Computed values

When the reaction O-SnCl3* + H2O → O-SnCl2(OH)* + HCl (co-reactant's ligand exchange; following O-H* + SnCl4 → O-SnCl3* + HCl; the grafted Sn is bonded to one O and two OH of the surface) on hydroxylated β-Ga2O3(010), with 5.8 terminal OH and 5.8 bridging OH per nm² (1.37 nm² cell) is calculated with r2SCAN+rVV10 (remark: the saddle covers only part of the step), the Bader charge of the reacting Sn atom at the transition state is 2.43 e, the Bader charge of the reacting Cl atom at the transition state is -0.73 e, the Bader charge of the reacting O atom at the transition state is -1.20 e and the Bader charge of the reacting H atom at the transition state is 0.63 e.